First-principles data

MnGeO4 in Pmn21 was studied in HSEsol, where its net magnetic moment equals 0.0 μB per atom.

Within r2SCAN+rVV10, TaGeSb in P4/nmm is found to have a net magnetic moment of 0.0 μB per atom.